{"compound": "GaK6As3", "space_group": "P21/m", "method": "r2SCAN+rVV10 shifted to the HSE06 gap", "index of refraction along b at a wavelength of 589 nm": 2.62, "principal refractive index at 589 nm (axis inclined 37° to c)": 3.10, "index of refraction at 589 nm along a principal axis tilted 48° from a": 3.19}
{"compound": "Au2CoF8", "space_group": "C2/m", "method": "r2SCAN+U+rVV10", "free-carrier plasma frequency [eV]": 2.86, "RMS Fermi velocity [×10⁵ m/s]": 5.27, "resistivity–mean free path product (ρλ) [×10⁻¹⁶ Ω m²]": 36.8, "lowest Drude plasma frequency [eV]": 0.29, "maximum plasma frequency [eV]": 4.90, "resistivity scaling figure of merit ρλ for the best axis [×10⁻¹⁶ Ω m²]": 13.1}
{"compound": "CrMo14Nb", "space_group": "P4/mmm", "method": "r²SCAN", "L* (CIELAB colour)": 83, "CIELAB red-green coordinate a*": -1, "b* (CIELAB color)": 3, "CIELAB chroma C*": 3}
{"compound": "Gd2HfO5", "space_group": "C2/c", "method": "r²SCAN", "elastic stiffness constant C44 [GPa]": 30.2, "elastic stiffness constant C55 [GPa]": 57.3, "elastic stiffness constant C66 [GPa]": 57.4, "elastic stiffness constant C15 [GPa]": 16.8, "elastic stiffness constant C25 [GPa]": 19.6, "elastic stiffness constant C35 [GPa]": -22.8}